{"formula": "BaIn2O4", "sg": "#166", "case": "using the BaBi2O4 cell parameters", "xc": "TASK", "remark": "doubtful", "directionally averaged hole effective mass (harmonic mean) [m0]": 3.798}
{"formula": "MgSn2I6", "sg": "C2/m", "xc": "rev-vdW-DF2", "directionally averaged hole effective mass (harmonic mean) [m0]": 1.097, "shear modulus (VRH average) [GPa]": 6.87, "E_VRH [GPa]": 17.82, "Poisson's ratio (Hill)": 0.297}
{"formula": "MgAsP", "sg": "#33", "xc": "r2SCAN", "directionally averaged hole effective mass (harmonic mean) [m0]": 0.918}
{"formula": "C18H14O2Se2", "sg": "#2", "xc": "r2SCAN+D3(BJ)", "remark": "doubtful", "directionally averaged hole effective mass (harmonic mean) [m0]": 1.491}